Calculated properties

rhombohedral PrTlS$_{2}$ (space group R$\bar{3}$m); HSE06; largest local magnetic moment (spin contribution): 1.893 μ_B
alpha-tetrathiafulvalene (C$_{6}$H$_{4}$S$_{4}$), biaxial ε$_{∥}$ = +1%, (001) plane; r²SCAN+D4 (remark: doubtful); conduction-band effective mass: 1.40 mₑ
trigonal FeCdRbCsH$_{6}$ (space group P3m1), keeping the CsRbMgFeH$_{6}$ lattice; rSCAN; calculated direct gap E$_{g}$,dir: 1.784 eV
Ti2TaC (space group P63/mmc), at 20 GPa; HSE03; volume per atom: 12.9 Å³/atom